First-principles data

1. rutile tin(IV) oxide (P4₂/mnm, No. 136), F replacing O next to Zn replacing Sn (F_O–Zn_Sn), spin-1/2 center with charge 0, near-Cs symmetry: HSE06 net spin on all the F atoms 0.00 electrons, net spin on all the O atoms 1.02 electrons, net spin on all the Sn atoms -0.01 electrons, net spin on all the Zn atoms 0.00 electrons
2. ordered Hf₀.₅Zr₀.₅O₂ (Pc, No. 7), F replacing O next to Mg replacing Hf (F_O–Mg_Hf), polar orthorhombic phase, alternating Hf/Zr (001) layers, charge state 0, S = 1/2, O site coordinated by 1 Hf and 2 Zr (average distance 2.11 Å), approximately C1 symmetry: HSE06 (remark: this charge is never the stable one) net spin on all the F atoms 0.00 electrons, net spin on all the Hf atoms -0.01 electrons, net spin on all the Mg atoms -0.01 electrons, net spin on all the O atoms 1.03 electrons, net spin on all the Zr atoms -0.02 electrons